| Compound | Symmetry | System | experiment | Functional | Remark | Result |
|---|---|---|---|---|---|---|
| Ta3NbS8 | C2/m | - | - | r2SCAN+rVV10 | - | N(E) within ~0.4 eV of EF 0.430 states/eV per atom |
| Lu3ScAu4Sn4 | P-43m | - | - | PBE | - | formation energy from the elements -0.78 eV/atom |
| ordered Cd0.5Hg0.5S | R3m | neutral missing cadmium atom (VCd), 28-atom cell | - | r²SCAN | doubtful: the moment doesn't fit the electron count, so bands are partly filled on this k-mesh | computed widest gap in the density of states around EF 0.697 eV; computed HOMO-LUMO energy gap ΔEHL 0.000 eV |
| Ba2Mg3Zr2Co2 | P2/m | - | - | r²SCAN | - | N(E) within ~0.4 eV of EF 0.801 states/eV per atom |
| Y3Al2 (100) surface | P4_2/mnm | 12.4 Å film | - | r²SCAN | - | N(E) within ~0.2 eV of EF 1.012 states/eV per atom |
| Pt3S2Se4 (010) surface | C2/m | 3.7 Å film | - | PBEsol | - | N(E) within ~0.2 eV of EF 0.371 states/eV per atom |
| Ga2Al2N3P | P3m1 | sulfur substitutional on phosphorus (SP), 1 in 4 | - | PBEsol | - | a 3.301 Å; lattice parameter c 11.02 Å; avg. dopant–NN distance (4 neighbors) 2.306 Å; change in average atomic volume 0.491 % |
| ordered Sc0.6In0.4N | C2/m | cadmium substitutional on indium (CdIn), 12.5% Cd | - | AM05 | - | computed widest gap in the density of states around EF 1.572 eV; computed HOMO-LUMO energy gap ΔEHL 0.000 eV |
| Ga3As2Sb (100) surface | I-4m2 | 8.2 Å film | - | PBE+D3(BJ) | doubtful: it includes the strain energy of another functional's geometry | γ_surf 0.73 J m⁻² |
| TiGeSi (110) surface | F222 | 6.3 Å film | - | PBEsol | - | γ_surf 1.86 J m⁻² |
| CuPt-ordered InAlP2 | R3m | (11-20) surface, 4.0 Å film | - | LDA | doubtful: it includes the strain energy of another functional's geometry | γ_surf 0.78 J m⁻² |
| Bi4Sb2Te9 | - | sheet | - | LDA | - | E_vac − E_CBM 4.73 eV |
| Heusler LiPd2Ge | Fm-3m | neutral missing lithium atom (VLi), 32-atom cell, from the pure elements | - | PET-OMat-S (machine-learned potential) | - | E_form 1.29 eV |
| cubic lithium sulfide (111) surface | - | 6.6 Å film | - | HSE06@PBE | - | E_vac − E_CBM 1.03 eV |
| NiCoSi4 (11-20) surface | R-3m | 5.7 Å film | - | PBE | - | N(E) within ~0.2 eV of EF 0.603 states/eV per atom |
| antimony selenide (Sb2Se3) | Pnma | sheet, 2 layers | - | PBE+D3(BJ) | - | cleaving energy 0.56 J m⁻² |
| SiGe | R-3m | As substituting for Ge (next to 3 Ge and 1 Si), 1 in 16 | - | PBEsol | - | computed HOMO-LUMO energy gap ΔEHL 0.000 eV |
| ordered GaAs0.5Sb0.5 (11-20) surface | R3m | 10.4 Å film | - | PBEsol | - | ionization potential (IP) 4.69 eV |
| ordered WSi1.5Ge0.5 (010) surface | Amm2 | 4.6 Å film | - | PBE | - | avg. NN distance rNN 2.570 Å; slab thickness between the outermost nuclei 3.212 Å; shortest interatomic contact 2.533 Å |
| gallium phosphide (GaP) | - | (110) face, 15.4 Å film | electron affinity 3.45 eV (single crystal, (110) face, cleaved surface, approximate preliminary value, photoemission) | PBEsol | - | E_vac − E_CBM 4.30 eV |
| MgCdZn2S4 | R3m | - | - | HSE06 | - | computed VBM–CBM gap 2.86 eV |
| ZnHgSeTe | R3m | - | - | HSE06 | - | computed VBM–CBM gap 0.22 eV |
| α-MoCl3 | C2/m | sheet, 2 layers | - | rev-vdW-DF2 | - | avg. NN distance rNN 2.402 Å; z_max − z_min of the atomic positions 9.529 Å; avg. interlayer spacing 6.093 Å |
| TaPO5 | C2/c | - | - | r²SCAN | - | average distance from P to its 4 nearest neighbors 1.528 Å |